## tetragonal LaMn2GeSi in I4mm, (001) biaxial strain, ε = +1%
WC results
net moment: 0.70 μB/atom

## orthorhombic LaCo2P in Cmmm, spin-polarized, FM
r²SCAN results
net moment: 0.19 μB/atom